Simulation summary

crystal & case & theory & result \\
\hline
the gas-phase silylation SiHCl3 + SiHCl3 → SiHCl2SiCl3 + HCl & - & ωB97X-D3(BJ) & Si-Cl distance (reacting bond in the reactant) 2.03 Å; Si-Cl Mayer bond order (reacting bond in the reactant) 1.22; H-Si distance (reacting bond in the reactant) 1.47 Å; H-Si Mayer bond order (reacting bond in the reactant) 0.94; Hirshfeld charge on the Si in the reactant 0.35 e \\
gas-phase SiH2Cl2 + SiCl3 → SiH2Cl + SiCl4 abstraction transition state & on the S = 1/2 spin surface & ωB97X-D3(BJ) & r(Si–Cl) for the bond being broken 2.37 Å; Mayer bond order of the scissile silicon–chlorine bond 0.62; r(Si–Cl) for the bond being formed 2.30 Å; Mayer bond order (MBO) of the Si–Cl bond being formed 0.77 \\